orthorhombic ZrSiSb (#62) | r²SCAN | bulk modulus: 107 GPa
orthorhombic Y₂BeO₄ (#62) | r²SCAN | bulk modulus: 118 GPa
tetragonal La₂Hf₃Te₂ (#139) | r²SCAN | bulk modulus: 73 GPa
CdZn2BeS4 (Pmn21) | r²SCAN | bulk modulus: 77 GPa
hexagonal W₂Te₃Se (#187) | r2SCAN+rVV10 | bulk modulus: 43 GPa
monoclinic La₂AlMoO₆ (#14) | r2SCAN+U | bulk modulus: 183 GPa
tetragonal RaAl₄ (#139) | r²SCAN | bulk modulus: 52 GPa
Sr2MnGeO6 (Fm-3m) | r2SCAN+rVV10 | bulk modulus: 198 GPa
tetragonal Y₂ScTiGe₂ (#131) | r²SCAN | bulk modulus: 82 GPa
Ta6Au5C4 (R-3m) | r²SCAN | bulk modulus: 213 GPa
Nd8Y4Mg4O20BrCl3 (P1) | r2SCAN+rVV10 | bulk modulus: 91 GPa
Ni₃In₂S₂ shandite | r²SCAN | bulk modulus: 87 GPa
orthorhombic Ag₂GaTe₃ (#44) | r²SCAN | bulk modulus: 45 GPa
rhombohedral HfTiCN (#166) | PBEsol | bulk modulus: 266 GPa
tetragonal Zr₄SeS (#99) | r²SCAN | bulk modulus: 100 GPa
hexagonal LuGe (#189) | r²SCAN | bulk modulus: 80 GPa